Simulation summary

A neutral P antisite on the Al site (4-fold site) in Al2NP (space group R3m) (supercell of 28 atoms) was studied in DFT (r2SCAN), where its largest displacement of a host atom equals 0.204 Å.